First-principles data

Within HSE06+D3(BJ), Ru4SeCl9Br2 (Cm) (close pair) is found to have a density of states within about 0.4 eV of the Fermi energy of 0.221 states/eV per atom.
Neutral antisite In on the Ga sublattice (site 1 of 2) in InGaSb2 (R3m, no. 160) (32-site supercell) was studied in r2SCAN, where its density of states within about 0.4 eV of the Fermi energy equals 0.049 states/eV per atom.
Y4GaTeSe2 (P2/m, no. 10) was studied in HSE06, where its density of states within about 0.4 eV of the Fermi energy equals 0.315 states/eV per atom.
Within r2SCAN, Pd-site Mo in B2 PdAl (substituted fraction x = 1/16) is found to have a density of states within about 0.4 eV of the Fermi energy of 0.343 states/eV per atom.
Within r²SCAN+rVV10+SOC, ZrTa2C3 (C2/c, no. 15) is found to have a density of states within about 0.4 eV of the Fermi energy of 0.273 states/eV per atom.
HfWSi (Pnma) was studied in vdW-DF3-opt2, where its density of states within about 0.4 eV of the Fermi energy equals 0.403 states/eV per atom.
Within r2SCAN, Ta on a lattice site in fcc Cu (substituted fraction x = 1/27) is found to have a density of states within about 0.4 eV of the Fermi energy of 0.422 states/eV per atom.
Within r2SCAN, a neutral Ni-on-Si antisite in Ni6BSi2 (P31m) (27-atom cell) is found to have a density of states within about 0.4 eV of the Fermi energy of 0.628 states/eV per atom.